First-principles data

the surface reaction cyclo[C(CH2CH3)(SiI)CHCHCHCH](ads) → EtCp(ads) + SiI(ads) on Ru/Si-terminated RuSi(110) (CsCl structure) was studied in rev-vdW-DF2, where its C-Si bond length in the transition state (breaking bond) equals 2.57 angstrom, its imaginary frequency of the transition state (magnitude, rigid slab) equals 153 cm-1, its net Bader charge of the adsorbate at the transition state equals 0.04 e and its ZPVE correction to the forward barrier height equals -0.05 eV.